First-principles data

| Compound | Case | Method | Remark | Result |
|---|---|---|---|---|
| clean α-Al2O3(0001) surface | Cl atom (bonded to Al of the surface) of the adsorbed product of the step HfCl4 → HfCl3* + Cl*, coverage 0.73 per nm² | HSE06 ΔSCF on r²SCAN+rVV10 geometries | not checked against measurements; the product may have lower forms | ΔE_B(Cl 2p3/2) relative to Hf-bonded Cl in HfCl4 gas -3.52 eV |
| reaction EtCpH* → (EtCp)* + H* on Co/Si-terminated CoSi2(110) | EtCpH: 1-ethylcyclopentadiene | RPBE//rev-vdW-DF2 | - | transition-state energy referenced to the vapour-phase reactant 0.99 eV |
| MoOCl4 adsorbed on bare β-Mo2N(001) | coverage 0.69 per nm², intact | vdW-DF2 | the same calculation in r2SCAN+rVV10 missed its lab check; the surface is metastable, as it has a lower form | E_ad (negative values indicate attraction to the surface) -5.08 eV |
| SiO2 on Si0.5Ge0.5(001) strained to Si | Si dangling bond (backed by two Si and one Ge, a model of the Pb1 centre) near the interface, 1.0 Å into the Si0.5Ge0.5 from interface 1, total charge +1, reaction: Si-H → bare Si + H in a nearby bond | r²SCAN + harmonic transition-state theory | one path at one site in one model; only H's modes are counted; no tunnelling; the same calculation in HSE06 missed its lab check | reverse H/D kinetic isotope effect at 125 °C 1.8; reverse H/D kinetic isotope effect at 400 °C 1.6 |